Calculated properties

We ran DFT (r2SCAN) on an O atom (bonded to 1 In, 1 Ga and 1 Zn; 2.29 Å from the defect) at interstitial H (charge -1; as a hydroxyl; nearest metals Ga at 2.4 Å, Ga at 2.5 Å, Zn at 2.5 Å, Ga at 2.8 Å and In at 2.8 Å) in amorphous InGaZnO4 (cooled at 3 K/ps) (remark: not checked against measurements; a learned potential made the glass; the structure isn't a minimum in HSE06; metals trap two of the electrons, and in HSE06 such forms are almost never as stable as charge +1; includes a lasting rearrangement of the glass; without the cell's charged background, about 0.2 eV higher per unit of positive charge; with the core hole its sign may differ) and found that its initial-state O 1s binding energy relative to the average for oxygen in the defect-free film is 0.24 eV and its initial-state contribution to the O 1s binding energy shift, referenced to the same atom with no defect present is 0.24 eV.